bismuth oxysulfide (Bi2O2S) (space group I4/mmm), (1 0 1) facet, d_slab = 11.1 Å; HSE06@PBE; electron affinity (EA): 2.90 eV
InAl2P2As (space group P3m1); DFT (PBE); electron band mass: 0.35 m_e
Al2PSb (space group R3m), point defect P_Al^× (next to 1 P and 3 Sb), 28-atom cell, chemical potentials of the pure elements; PET-OMat-S (machine-learned potential); E_form: 1.67 eV
Fe3Co5 (space group Amm2); EAM (force field); V/N: 11.2 Å³ per atom
L12 Fe3Ni (space group Pm-3m), (111) surface, 6.2 Å film; DFT (PBEsol); density of states within about 0.2 eV of the Fermi energy: 1.317 states/eV per atom; spin polarisation of the electronic states near the Fermi level: -63.25 %; largest atomic spin magnetic moment: 2.756 μ_B
IrNiSi2(1 0 0) surface (space group Pmn21), d_slab = 7.0 Å; DFT (r2SCAN); vacuum work function: 4.94 eV
YSc2N3(0 1 0) surface (space group Immm), d_slab = 9.4 Å; DFT (PBE); average distance from each atom to its closest neighbor: 2.234 Å; film thickness measured between the outermost atomic centers: 7.093 Å; separation of the closest pair of atoms: 2.193 Å
ScAlN2(1 1 0) surface (space group P4/mmm), d_slab = 6.5 Å; DFT (PBE); electron affinity (EA): 2.41 eV